{"formula": "CsBaPO4", "sg": "P21/m", "xc": "HSE06", "theoretical Eg^dir [eV]": 6.28, "theoretical electronic band gap Eg with SOC included [eV]": 6.21}
{"formula": "ZrNbB3", "sg": "Cmcm", "xc": "r2SCAN", "ε2 at 0.5 eV excluding the intraband (Drude) term": 53, "ε2 at 0.75 eV excluding the intraband (Drude) term": 41, "ε2 at 1 eV excluding the intraband (Drude) term": 32, "ε2 at 1.25 eV excluding the intraband (Drude) term": 28, "ε2 at 1.5 eV excluding the intraband (Drude) term": 25, "ε2 at 2 eV excluding the intraband (Drude) term": 21}
{"formula": "Ba3Au3P2", "sg": "Cmcm", "xc": "r2SCAN+rVV10", "heat of formation [eV per atom]": -0.93}
{"formula": "CdIn2Br4", "sg": "Pbam", "xc": "r2SCAN+rVV10", "minimum cadmium–bromine bond distance d_min [Å]": 2.73, "minimum indium–bromine bond distance d_min [Å]": 3.17}